DFT results

| Formula | Functional | Al-I bond length within the adsorbate [Å] |
|---|---|---|
| Al(CH3CH(CH2)CH3)2I adsorbed on Al/Cu-terminated η2-CuAl(001) (axes b < c < a) | rev-vdW-DF2 | 2.76 |